B$_{50}$N$_{50}$ glass (density 2.370 g/cm³); r2SCAN (remark: a learned potential made the glass); static dielectric constant 6.48
amorphous Ge50Si50 oxide; r²SCAN with HSE06's shift (remark: a learned potential made the glass); calculated Tauc gap 5.57 eV; refractive index at 633 nm 1.536